Calculated properties

DFT (PBE) run on BaMnPbSb in Imm2 finished: average volume per atom = 32 Å³ per atom
DFT (LDA) run on GeSi₇ in P4̄3m, cubic finished: average volume per atom = 20 Å³ per atom
rev-vdW-DF2 run on CdSn₂ZnO₄ in Imm2, orthorhombic finished: average volume per atom = 17 Å³ per atom
PET-OMat-S (machine-learned potential) run on RuCoAl₂ in P4/mmm, tetragonal, 9 GPa finished: average volume per atom = 12 Å³ per atom